Calculated properties

Within r²SCAN+rVV10, bis(diethylamino)silane adsorbed on a full inhibitor layer of aniline (bound by aniline → C6H6N* + ½ H2; 5.4 per nm²) on clean Cu(111) surface (1.48 nm² cell) is found to have a shortest H···H distance between the molecule and an inhibitor of 2.18 Å, a h(Si) of the precursor above the uppermost heavy atom of the unperturbed layer of 3.9 Å and a net Bader charge on the adsorbed molecule of 0.00 e.